Crystal; Space group; Case; Functional; Remark; Result
sinoite (Si₂N₂O); -; complex of antisite N on the O sublattice and a vacant O site, defect charge of -1; DFT (r2SCAN); "such values missed their lab check; the frozen core may make Si's shifts 10 to 20% too large"; "initial-state contribution to the Si 2p XPS binding-energy shift from the pristine crystal, averaged over 2 atoms 1.8 Å from the defect centre -0.61 eV; initial-state contribution to the Si 2p XPS binding-energy shift from the pristine crystal, averaged over 2 atoms 2.3 Å from the defect centre -1.77 eV; Si 2p binding energy shift relative to defect-free bulk in the initial-state approximation (single atom 3.7 Å from the defect centre) -0.54 eV"
alpha-quartz SiO₂; -; Si self-interstitial, defect charge of +2; DFT (r2SCAN); "such values missed their lab check; the frozen core may make Si's shifts 10 to 20% too large"; "Si 2p binding energy shift relative to defect-free bulk in the initial-state approximation (single atom 4.1 Å from the defect centre) 2.18 eV; Si 2p binding energy shift relative to defect-free bulk in the initial-state approximation (single atom 4.6 Å from the defect centre) 2.17 eV; Si 2p binding energy shift relative to defect-free bulk in the initial-state approximation (single atom 4.7 Å from the defect centre) 2.23 eV"
diamond cubic Si; Fd-3m; Ge on Si's site next to S on Si's site, charge 0; DFT (r2SCAN); "such values missed their lab check; one k-point can split like atoms by about 0.3 eV; the frozen core may make Si's shifts 10 to 20% too large"; "initial-state contribution to the Si 2p XPS binding-energy shift from the pristine crystal, averaged over 3 atoms 3.0 Å from the defect centre 0.08 eV; Si 2p BE(defective) − BE(pristine), initial state only, 2-atom mean for the lower-valued of 2 kinds of site at 3.1 Å from the defect centre 0.70 eV; initial-state chemical shift of the silicon 2p binding energy, referenced to the perfect lattice, for the atom with the higher value of 2 distinct kinds lying 3.1 Å from the centre of the defect 0.80 eV; initial-state contribution to the Si 2p XPS binding-energy shift from the pristine crystal, averaged over 5 atoms 4.0 Å from the defect centre 0.14 eV; initial-state contribution to the Si 2p XPS binding-energy shift from the pristine crystal, averaged over 3 atoms 4.8 Å from the defect centre -0.01 eV; Si 2p binding energy shift relative to defect-free bulk in the initial-state approximation (single atom 4.9 Å from the defect centre) 0.10 eV"
beta-Si₃N₄; P6₃/m, #176; complex of C replacing N and P replacing Si, charge state 0, at the N site coordinated by 3 Si at 1.73–1.74 Å; DFT (r2SCAN); such values missed their lab check; "Si 2p binding energy shift relative to defect-free bulk in the initial-state approximation (single atom 3.6 Å from the defect centre) 0.19 eV; N 1s binding energy shift relative to defect-free bulk in the initial-state approximation (single atom 3.7 Å from the defect centre) -0.13 eV"
4H-SiC; P63mc; interstitial W, 4H polytype, charge 0; DFT (r2SCAN); "such values missed their lab check; the frozen core may make Si's shifts 10 to 20% too large"; "initial-state contribution to the Si 2p XPS binding-energy shift from the pristine crystal, averaged over 3 atoms 2.2 Å from the defect centre 0.30 eV; initial-state contribution to the Si 2p XPS binding-energy shift from the pristine crystal, averaged over 2 atoms 2.4 Å from the defect centre 0.18 eV; Si 2p binding energy shift relative to defect-free bulk in the initial-state approximation (single atom 2.5 Å from the defect centre) 0.18 eV; initial-state contribution to the Si 2p XPS binding-energy shift from the pristine crystal, averaged over 3 atoms 3.7 Å from the defect centre -0.05 eV; Si 2p binding energy shift relative to defect-free bulk in the initial-state approximation (single atom 4.0 Å from the defect centre) -0.21 eV"